Computed values

[r²SCAN] Li4NH (C2/c), O substituting for N, 1 in 4: net μ_spin per cell = 1 Bohr magnetons, largest single-site spin moment (m_max) = 0.024 Bohr magnetons
[GGA-PBEsol] B1 potassium chloride, point defect Se_Cl, 1 of 16 replaced: net μ_spin per cell = 1 Bohr magnetons
[GGA-PBEsol] HZO (HfZrO4) (Pc), neutral point defect V_Zr, periodic cell with 24 atoms: net μ_spin per cell = 3.999 Bohr magnetons, largest single-site spin moment (m_max) = 0.745 Bohr magnetons
[GGA-PBEsol] SnSi3C4 (P3m1), neutral point defect V_Sn, -1.5% biaxial strain in the (0001) plane of the ordered structure, 32-atom supercell (remark: doubtful: the moment doesn't fit the electron count, so bands are partly filled on this k-mesh): net μ_spin per cell = 0.993 Bohr magnetons, largest single-site spin moment (m_max) = 0.345 Bohr magnetons
[GGA-PBE] Hf3TiO8 (Fmm2), point defect Ta_Hf (4-fold site), 1 of 6 replaced: net μ_spin per cell = 1 Bohr magnetons, largest single-site spin moment (m_max) = 0.360 Bohr magnetons
[PW91] SnSi5 (P3m1), point defect Sb_Si (site 3 of 5), 1 of 20 replaced (remark: doubtful): net μ_spin per cell = 0.309 Bohr magnetons, largest single-site spin moment (m_max) = 0.009 Bohr magnetons
[PBE+D3(BJ)] α-CsCl (Pm-3m), neutral Cs vacancy, 32-atom cell (remark: doubtful: the moment doesn't fit the electron count, so bands are partly filled on this k-mesh): net μ_spin per cell = 0.775 Bohr magnetons, largest single-site spin moment (m_max) = 0.059 Bohr magnetons
[LAK] BiSbS3, point defect Sn_Bi in a sheet, 1 of 4 replaced (remark: doubtful): net μ_spin per cell = 1 Bohr magnetons
[r²SCAN] HfOS (P213), neutral Hf vacancy, 24-atom cell (remark: doubtful: the moment doesn't fit the electron count, so bands are partly filled on this k-mesh): net μ_spin per cell = 3.77 Bohr magnetons, largest single-site spin moment (m_max) = 0.545 Bohr magnetons
[LDA] rock salt magnesium sulfide, point defect As_S, 3.7% As-doped: net μ_spin per cell = 1 Bohr magnetons, largest single-site spin moment (m_max) = 0.348 Bohr magnetons
[rev-vdW-DF2] ScGe2SbTe5 (P3m1), point defect Cl_Te (next to 3 Ge and 3 Sb), 1 of 20 replaced (remark: doubtful: the moment doesn't fit the electron count, so bands are partly filled on this k-mesh): net μ_spin per cell = 0.558 Bohr magnetons, largest single-site spin moment (m_max) = 0.093 Bohr magnetons
[r²SCAN] Al3NP2 (P3m1), point defect Ge_N, 1 of 4 replaced: net μ_spin per cell = 1.001 Bohr magnetons, largest single-site spin moment (m_max) = 0.252 Bohr magnetons
[revPBE+D3] Al3NO3 (R-3m), neutral point defect V_Al (next to 1 N and 3 O), periodic cell with 28 atoms: net μ_spin per cell = 3 Bohr magnetons, largest single-site spin moment (m_max) = 0.987 Bohr magnetons
[r²SCAN] LaY2LuO6 (Pm), Sr substituting for Y (7-fold site), 1 in 6: net μ_spin per cell = 1 Bohr magnetons, largest single-site spin moment (m_max) = 0.447 Bohr magnetons
[r2SCAN+D3(BJ)] LiF2H (R-3m), neutral point defect V_F, -2% biaxial strain in the (0001) plane of the ordered structure, 32-atom supercell: net μ_spin per cell = 1 Bohr magnetons, largest single-site spin moment (m_max) = 0.222 Bohr magnetons
[LDA] AgTaO3 (R-3c), Mo substituting for Ta, 1 in 8 (remark: doubtful): net μ_spin per cell = 0.332 Bohr magnetons, largest single-site spin moment (m_max) = 0.130 Bohr magnetons
[PBE+D3(BJ)] In2Ga4P3As3 (P3m1), point defect Mg_In (next to 4 As), 1 of 6 replaced (remark: doubtful): net μ_spin per cell = 0.226 Bohr magnetons, largest single-site spin moment (m_max) = 0.017 Bohr magnetons
[PBE+D3(BJ)] Ga2Al3Sb5 (R3m), neutral Sb-on-Ga antisite (site 1 of 2), 30-atom cell (remark: doubtful): net μ_spin per cell = 0.213 Bohr magnetons, largest single-site spin moment (m_max) = 0.067 Bohr magnetons
[GGA-PBE] ilmenite-type zinc metastannate (R-3), point defect Al_Sn, 1 of 8 replaced: net μ_spin per cell = 0.999 Bohr magnetons, largest single-site spin moment (m_max) = 0.085 Bohr magnetons
[GGA-PBE] Ge5Si9 (C2), neutral Si vacancy (site 2 of 5), 28-atom cell (remark: doubtful): net μ_spin per cell = 0.465 Bohr magnetons, largest single-site spin moment (m_max) = 0.035 Bohr magnetons
[rVV10] SiGe7 (Pmm2), neutral point defect V_Ge (site 2 of 5), periodic cell with 32 atoms (remark: doubtful): net μ_spin per cell = 0.215 Bohr magnetons, largest single-site spin moment (m_max) = 0.017 Bohr magnetons
[rev-vdW-DF2] sinoite (disilicon dinitride oxide), neutral point defect H_i, periodic cell with 40 atoms: net μ_spin per cell = 1 Bohr magnetons, largest single-site spin moment (m_max) = 0.356 Bohr magnetons
[vdW-DF-cx] wurtzite cadmium sulphide, point defect As_S, 1 of 18 replaced (remark: doubtful: the moment doesn't fit the electron count, so bands are partly filled on this k-mesh): net μ_spin per cell = 0.750 Bohr magnetons, largest single-site spin moment (m_max) = 0.316 Bohr magnetons
[LDA] In4GaP5 (Cm), neutral point defect V_In (site 4 of 4), periodic cell with 30 atoms (remark: doubtful): net μ_spin per cell = 0.975 Bohr magnetons